Task: estimate the r²SCAN result for hexagonal NbPtCu (space group #187).
Answer: mean ε2 over 800–2500 nm (interband only, no Drude term) 23

Q: What does r²SCAN give for La2Au6Ga3 (space group R-3c)?
A: The electric field gradient (EFG) Vzz at lanthanum nuclei is 7.21 ×10²¹ V/m², the asymmetry parameter η of the La EFG tensor is 0.00, the magnitude of the La quadrupole coupling constant is 35.9 MHz, the highest pure quadrupole resonance frequency of lanthanum is 7.69 MHz, the electric field gradient (EFG) Vzz at gallium nuclei is -3.40 ×10²¹ V/m² and the asymmetry parameter η of the Ga EFG tensor is 0.35.

Task: estimate the r²SCAN result for rhombohedral RbZn4Sb3O12 (space group #146).
Answer: calculated min. direct gap (incl. SOC) 2.64 eV

Task: estimate the HSE result for tetragonal Fr2EuF4 (space group #139).
Answer: calculated Eg 1.06 eV

Task: estimate the r2SCAN+U result for monoclinic PbCuPdF6 (space group #5).
Answer: ⟨q_Bader⟩(Pb) 1.66 e, ⟨q_Bader⟩(Cu) 1.44 e, ⟨q_Bader⟩(Pd) 1.14 e and ⟨q_Bader⟩(F) -0.71 e

Q: What does r²SCAN give for tetragonal Pd7CuSb2 (space group #139)?
A: The average Bader volume of Pd is 17.5 Å³, the average Bader volume of Cu is 11.7 Å³ and the average Bader volume of Sb is 18.7 Å³.

Q: What does r2SCAN+rVV10 give for monoclinic SrMnGe2S6 (space group #15)?
A: The nearest-neighbour Ge–S distance is 2.19 angstrom, the nearest-neighbour Mn–S distance is 2.35 angstrom and the nearest-neighbour Sr–S distance is 2.90 angstrom.

Q: What does r²SCAN give for cubic Ti2Rh6H (space group #225)?
A: The electric field gradient (EFG) Vzz at titanium nuclei is 0.00 ×10²¹ V/m², the electric field gradient (EFG) Vzz at rhodium nuclei is -2.23 ×10²¹ V/m², the asymmetry parameter η of the Rh EFG tensor is 0.00 and the electric field gradient (EFG) Vzz at hydrogen nuclei is 0.00 ×10²¹ V/m².